Simulation summary

1. Fm-3m Ag(111) on P-3m1 AgScSe2(10-12), fit 3: r2SCAN+rVV10 shortest interatomic distance across the interface 2.71 Å, interface dipole Δ 0.0428 eV
2. monoclinic MgV₂O₆(001)/rhombohedral BaGeF₆(01-12) heterojunction: r2SCAN+rVV10 with HSE06 band edges VBM of the film relative to the substrate 2.62 eV, CBM of the film relative to the substrate -1.95 eV